Computed values

Task: estimate the HSE06 result for Au4Cu2Zn3 (C2/m).
Answer: DOS within ~0.4 eV of E$_{F}$ 0.230 states/eV per atom

Q: What does PBEsol give for Mg substituting for Nb in AlB2-type NbB2 (P6/mmm) (1 in 8)?
A: The DOS within ~0.4 eV of E$_{F}$ is 0.291 states/eV per atom.

Task: estimate the AM05 result for an As-for-Sb substitution in Y$_{5}$Sb$_{3}$ (P6$_{3}$/mcm) (on 1 of 12 sublattice sites).
Answer: DOS within ~0.4 eV of E$_{F}$ 0.789 states/eV per atom

Task: estimate the HSE06 result for a Zn-for-Cu substitution in AlCuCoTi (F$\bar{4}$3m) (on 1 of 8 sublattice sites).
Answer: DOS within ~0.4 eV of E$_{F}$ 0.581 states/eV per atom